Calculated properties

Task: estimate the r²SCAN result for trigonal SnPb3Ge2P6 (space group P31m) (remark: doubtful: it includes the strain energy of another functional's geometry).
Answer: energy of mixing from PbSnP2 and PbGeP2 in the P3m1 structure -4.361 meV/atom